rhombohedral AuSiAs (space group R3m), -3% [11-20] uniaxial strain by TASK -> calculated direct band gap 2.026 eV
rhombohedral Ge5SSe2Te2 (space group R3m), +2% equibiaxial strain in (0001) by PBEsol -> atomic volume 23.5 Å^3/atom
rhombohedral In3GaAlSb5 (space group R3m), under +4.5% shear between [0001] and [1-100] by OFR2 -> calculated bandgap 0.00 eV
orthorhombic SrZnInSi2 (space group Imm2) by HSE06 -> calculated bandgap 0.00 eV
tetragonal W2Ga (space group I4/mcm) by PBEsol -> formation energy per atom 0.23 eV/atom
monoclinic K2GeSeTe (space group P21/m) by r2SCAN -> atomic volume 36.5 Å^3/atom
rhombohedral Mg4ZnSe5 (space group R3m) by HSE06 -> calculated bandgap 3.02 eV
hexagonal Ca3As2P (space group P-62m), +0.75% [0001] uniaxial strain by rVV10 -> N(E) within ~0.4 eV of EF 0.092 states/eV per atom
GeS (space group P3m1) by optB86b-vdW -> lowest optical-branch frequency at the BZ center (negative for an imaginary mode) 226.5 cm-1
cubic PtCu3 (space group Pm-3m), +2.4% equibiaxial strain in (001) by PBEsol -> atomic volume 12.5 Å^3/atom
Hf2MoAu (space group Fm-3m) by PBEsol+SOC -> N(E) within ~0.2 eV of EF 0.772 states/eV per atom, Fermi velocity averaged over the Fermi surface 4.073 10⁵ m/s
SrMgTi2N4 (space group P4mm) by PET-OMat-S (machine-learned potential) -> formation energy per atom -1.22 eV/atom